Calculated properties

## bixbyite In2O3 in Ia-3, N on O's site next to a vacancy of In, charge +1, spin 1/2, on the In site with 6 O at a mean 2.19 Å, about C1 symmetry, nucleus: In with 6 O at 2.11 to 2.39 Å, 3.55 Å from the atom with the most spin
PBEsol on HSE06 geometries results
remark: this charge is never the stable one; the isotropic part lacks core polarization
A_iso(¹¹⁵In): 64.1 MHz
axial hyperfine parameter b for indium-115 (with A∥ = a + 2b): 1.63 MHz